Computed values

Crystal, Space group, Case, Method, Remark, Result
"In-Ga-Zn oxide (amorphous, 2:1:3 metal atomic ratio)", -, "O atom (bonded to 2 In and 2 Zn at 2.06 to 2.17 Å), quenched sample no. 7, free of defects", DFT (r2SCAN), such values missed their lab check; a learned potential made the glass, nuclear quadrupole coupling constant C_Q of ¹⁷O 3.37 MHz; EFG asymmetry parameter η 0.20
clean Mo(110), -, "band of the symmetric Mo-C stretch of CH2 bonded to C and three Mo (mixed with the skeletal bend at Mo bonded to C and 10 Mo; one mode per cell) at the reacting site after the step Et* → CH2=CH2* + H* (earlier: Et is adsorbed alone), 1.1 nm² per periodic cell", r2SCAN+rVV10, such values missed their lab check in r2SCAN+rVV10; the product may have lower forms, "harmonic vibrational frequency 395 cm⁻¹; harmonic freq. (deuterated, H → D) 373 cm⁻¹"
clean Co(0001), -, "Cl atom (bonded to W) of intact adsorbed WCl5, coverage 1.19 × 10¹⁴ cm⁻²", r2SCAN+rVV10, -, Cl–W bond length 2.34 Å; height h above the top non-H atom of the adsorbate-free slab 4.4 Å
thermal ALD of Ru on Ru(10-15) using Ru(DMPD)2 and H2, -, "doses: 10 Pa for 2 s then 100 Pa for 10 s, with 5 s purges, dmpd: 2,4-dimethylpentadienyl", a mean-field microkinetic model on r2SCAN+rVV10//rev-vdW-DF2 (worse than guessing on published processes), "this model missed its lab check; every site acts as a step edge in the model; the precursor already loosens a ligand as it lands; the model has no sink for the precursor's carbon, so any that stays limits growth; self-limited growth, with solid C favoured", net growth per cycle (GPC) of Ru at 300 °C 0.23 atoms/nm²; net growth per cycle (GPC) of Ru at 400 °C 0.17 atoms/nm²
"fluorinated wurtzite ZnO(0001), with 5.6 bridging F per nm²", -, "recoil ejection of F from the surface, PKA: F with 3 F–Zn bonds to the surface, depth from topmost atom: 0.01 Å, E_PKA = 5.553 eV, direction: outward normal, cell: 1.08 nm², temperature: 0 K, one trajectory", r2SCAN molecular dynamics, the fragment may still share charge with the slab where its flight was stopped, normal kinetic energy of the F atom at 7.32 fs 4.87 eV; normal kinetic energy of the F atom at 15.45 fs 3.66 eV; normal kinetic energy of the F atom at 23.26 fs 2.75 eV; normal kinetic energy of the F atom at 34.26 fs 1.97 eV; normal kinetic energy of the F atom at 46.98 fs 1.55 eV
a free-standing (100) film of 6 cation layers cut from polar orthorhombic (Pca21) Hf0.5Zr0.5O2, -, "polar axis c, Hf and Zr in alternate planes, 1×2 cell, bare, doped with 2 Nd for Hf and 1 O vacancy per 51 Å² cell, dopants in the second cation layer at the face with the lower vacuum level before doping", r2SCAN+rVV10, not checked against measurements; the doped film is only metastable; the k-mesh can miss a band edge; 4f levels left out, ionisation potential at the surface with the higher vacuum level before doping 7.59 eV; IP (face with the lower vacuum level prior to doping) 6.55 eV; χ at the face whose vacuum level was higher before doping 4.22 eV; EA on the side with the lower vacuum level before dopant incorporation 3.18 eV; calculated bandgap energy (counting any surface states) 3.37 eV
hafnon (HfSiO4), -, "Ti_{Hf}–P_{Si} center, charge state +1", DFT (r2SCAN), such values missed their lab check, "O 1s ΔBE (initial state, defective minus perfect crystal, 2-atom average at 4.6 Å from the defect center) 0.28 eV"
reaction 1/3 [CuCl]3(g) + 1/2 H2(g) → Cu(s) + HCl(g), -, -, rev-vdW-DF2, "this method missed its lab check, putting depositions too far uphill", "reaction energy (electronic) -0.24 eV; thermodynamic driving force as ΔG of reaction at 200 °C, each gas at 1 bar -0.30 eV; thermodynamic driving force as ΔG of reaction at 300 °C, each gas at 1 bar -0.31 eV; thermodynamic driving force as ΔG of reaction at 400 °C, each gas at 1 bar -0.33 eV"
amorphous-phase GeSe2, -, one CH4 molecule, PBE0-D3(BJ) on r2SCAN+rVV10 geometries, not checked against measurements; a learned potential made the glass; in some cells counted from a lower form of the glass, "dissolution energy at the most favourable site (referenced to the free gas, negative for binding, 5-cell median) -0.30 eV"
2H-MoTe2 (P63/mmc) with Br on 6.25% of the Te sites (1.6×10²¹ cm⁻³), -, "bulk layered crystal, periodic array of neutral dopants, at the undoped r2SCAN+rVV10 lattice, site symmetry m, no spin-orbit coupling", TASK on r2SCAN+rVV10 geometries, "not checked against measurements; another form is close in energy, and other methods may prefer it", "valence-band shift ΔE_v relative to the undoped crystal, aligned at the host cores -0.062 eV; spectral weight P_Km(k) of the valence band edge state 94 %; Br character of the VBM 0.5 %; exchange splitting of the valence band maximum (minority minus majority spin) 0.076 eV"
"Hf0.75Zr0.25O2 with the monoclinic P21/c structure, Ga acceptors on 12.5% of the cation sublattice, O-site vacancies (3.12%) providing charge compensation", -, "stress-free, Hf21Zr7Ga4O62 SQS supercell, one configuration", r2SCAN+rVV10, -, "mean Ga charge state from Bader partitioning, positive for electron loss 2.01 e; mean Hf charge state from Bader partitioning, positive for electron loss 2.72 e; mean Zr charge state from Bader partitioning, positive for electron loss 2.68 e; mean O charge state from Bader partitioning, positive for electron loss -1.35 e"
"hydroxylated monoclinic HfO2(-111), with 2.3 terminal OH and 2.3 bridging OH per nm²", -, "surface Hf atom (bonded to 6 O, and to O of the adsorbate; 1.8 Å below the adsorbate-free surface's top heavy atom) beside the adsorbed product of the step O-Ta(NtBu)(NEt2)2* + H2O → O-Ta(NtBu)(NEt2)(OH)* + HNEt2 (earlier: Ta(NtBu)(NEt2)3 binds at O-H and loses NEt2 as HNEt2), coverage 0.76 per nm²", PBEsol ΔSCF on r2SCAN+rVV10 geometries, "its lab check passed, but had no case like this; the product may have lower forms; less sure for a transition metal in a compound", E_B(Hf 4f7/2) − E_B(substrate Hf 4f7/2) 0.07 eV
a regular Zr-O bond near the interface of amorphous ZrO2 on amorphous Al2O3, -, "1.3 Å into the amorphous ZrO2 from interface 1, total charge 0, reaction: Zr-O + H2 → Zr-H + H-O", r2SCAN+rVV10, one path at one site in one model; not checked against measurements, activation energy of the forward reaction 0.38 eV; backward barrier 0.76 eV; reaction energy ΔE_r (E_FS − E_IS) -0.38 eV
amorphous In-Ga-Zn oxide (In:Ga:Zn = 5:1:6), -, "O atom (bonded to 3 In; 3.35 Å from the defect) at interstitial H (charge -1; as a hydroxyl; nearest metals Zn at 2.5 Å, Zn at 2.6 Å, Ga at 2.6 Å, Zn at 2.7 Å and Zn at 3.0 Å)", LAK on r2SCAN geometries, "such values missed their lab check; a learned potential made the glass; it may ionize in a larger cell; metals trap two of the electrons, and in HSE06 such forms are almost never as stable as charge +1; includes a lasting rearrangement of the glass", nuclear quadrupole coupling constant C_Q of ¹⁷O 5.13 MHz
OsAl, #221, Rh_{Os}, RPBE on r2SCAN geometries, not checked against measurements, solution energy of Rh relative to bulk Rh and bulk Os -1.38 eV
alpha-Al2O3, #167, "Si_{Al}, total spin moment of 1 μB in the -2 charge state and 0 μB in the -3 charge state", HISS, "one vibration describes it poorly; such barriers missed their lab check, and real ones can be far lower", classical barrier for electron capture at charge state -2 (configuration-coordinate diagram) 0.32 eV; electron capture barrier from Marcus theory (initial charge state -2) 0.21 eV